formula & symmetry & case & functional & result \\
\hline
ScFe6Co6 & R-3m & - & r2SCAN & volume 12.0 Å³ per atom \\
Cs5Mn6Sb4As2 & I4/mmm & - & PBE & net moment 0.00 μB per atom \\
CdMnO3 & R-3 & - & PBE & energy of formation -1.45 eV per atom \\
Lu2WO6 & Fddd & - & r2SCAN & shear modulus 43 GPa; Young's modulus 118 GPa \\
SrPbO2 & C2/c & - & r2SCAN & energy of formation -2.08 eV per atom \\
La6Pt3Cd2As7 & R3m & - & r2SCAN & volume 24.8 Å³ per atom \\
Sr2ZrCl8 & P2_1/c & - & r2SCAN+rVV10 & density 3.07 g/cm³; energy above competing phases 24 meV/atom; cohesive energy 4.41 eV/atom \\
Cs2KAu3Bi2 & R-3m & - & r2SCAN+rVV10 & net moment 0.00 μB per atom \\
Cs3Rb2Br2Cl3 & I4/mmm & - & r2SCAN+rVV10 & energy of formation -2.19 eV per atom \\
Ca2Y2Te5 & R-3m & - & a fit to the RPA's screening (on r2SCAN's bands) & inverse range of the screening 1.18 Å⁻¹ \\
LaOs2B2C & I4/mmm & non-spin-polarized & r2SCAN & density 11.60 g/cm³; cohesive energy 6.95 eV/atom; states at Fermi level 0.61 per eV per atom \\
ThMn2Co3 & P6/mmm & - & r2SCAN & density 9.46 g/cm³; cohesive energy 4.50 eV/atom; states at Fermi level 0.96 per eV per atom \\